[GGA-PBEsol] NpAl3 (space group Pm-3m, No. 221), point defect Ca_Np, 1/8 substitution (remark: not the ground state): N(E) within ~0.4 eV of E_F = 1.486 states/eV per atom, DOS spin polarization near E_F = 63.76 %, total magnetic moment per cell = 27.68 Bohr magnetons, maximum local spin moment = 3.376 Bohr magnetons
[HSE] L12 TaCo3, point defect Be_Co, 1/24 substitution: N(E) within ~0.4 eV of E_F = 0.345 states/eV per atom
[rev-vdW-DF2] ordered ReS0.5SeTe0.5 (space group P-1, No. 2), 2D sheet, thickness of 2 layers: E_vac − E_VBM = 5.05 eV
[r2SCAN+D3(BJ)-ATM] RhAl3S6 (space group R-3, No. 148): effective mass of electrons = 0.70 m0
[HSE06+D3] Te2As2S (space group R-3m, No. 166), 2D sheet, 1L: effective mass of electrons = 0.10 m0
[GGA-PBEsol] Zr2NbSi2 (space group P4/mbm, No. 127), neutral point defect Va_Zr, 30-atom host supercell, chemical potentials taken from the elemental phases: defect formation energy = 4.93 eV
[PET-MAD-S 1.6+D3(BJ) (machine-learned potential)] InSbSTe2 (space group Pm, No. 6): lowest zone-centre optic mode frequency (negative when imaginary) = 38.42 1/cm
[r²SCAN] ordered Mg0.5Zn0.5S0.75Te0.25 (space group P3m1, No. 156), neutral point defect F_i, cell size N_atoms = 32: maximum host-atom displacement = 0.379 Å